First-principles data

BFe6Si2 (10-10) surface (space group P-62m) by r²SCAN -> work function 4.70 eV
Y2BC2 (space group I4/mmm), (001) surface by r²SCAN -> work function 3.09 eV
NbO6RuSr2 (100) surface (space group I4/m) by r²SCAN -> work function 4.18 eV
Co4Ga3Sn (01-15) surface (space group R-3m) by r²SCAN -> work function 4.56 eV
Au5In3Rb2 (001) surface (space group C2/m) by r²SCAN -> work function 2.28 eV
Ir7Mo (110) surface (space group Fm-3m) by r²SCAN -> work function 4.94 eV
TaCo2B2 (space group C2/m), (112) surface by r²SCAN -> work function 4.85 eV
Ca3N2 (0001) surface (space group R-3c) by r²SCAN -> work function 2.56 eV
Ruddlesden-Popper CoO4Sr2 (001) surface by r²SCAN -> work function 3.12 eV
Ni2RhY6 (310) surface (space group Immm), spin polarisation off by r²SCAN -> work function 3.20 eV
GePt3 (211) surface (space group I4/mcm) by r²SCAN -> work function 5.20 eV
BaCu4S4 (110) surface (space group I4/m) by r²SCAN -> work function 3.27 eV
Co8Mn (301) surface (space group I4/mmm) by r²SCAN -> work function 4.87 eV
Mn2Pt5Ga (space group Pbam), (201) surface by r²SCAN -> work function 5.02 eV
CeNi6Zn6 (011) surface (space group Immm), spin polarisation off by r²SCAN -> work function 4.47 eV
GeSc3Se2 (001) surface (space group Immm) by r²SCAN -> work function 2.94 eV
DyPd15Sn4 (113) surface (space group P4/mmm) by r²SCAN -> work function 4.48 eV
S3Ti2 (10-1) surface (space group C2/m) by r²SCAN -> work function 4.58 eV
Sc4AuCd3 (space group P4/mmm), (104) surface by r²SCAN -> work function 3.89 eV
Hf3MnN (130) surface (space group Cmcm) by r²SCAN -> work function 4.03 eV
L10 AuCu (201) surface by r²SCAN -> work function 4.83 eV
Ca2Ge3Zn (112) surface (space group Fddd) by r²SCAN -> work function 3.90 eV
B31 NiSi (011) surface, spin polarisation off by r²SCAN -> work function 4.79 eV [lab value: NiSi (Pnma): work function = 4.7 eV]
Cu2SSe2Zn (010) surface (space group Cmc21) by r²SCAN -> work function 5.85 eV